{"compound": "Ag2FBr", "space_group": "Amm2", "method": "PET-MAD-S 1.6 (machine-learned potential)", "average volume per atom [Å³ per atom]": 20}
{"compound": "Fe3CoB4", "space_group": "Pm", "system": "+3% uniaxial strain parallel to [010]", "method": "PET-OMat-S (machine-learned potential)", "average volume per atom [Å³ per atom]": 8}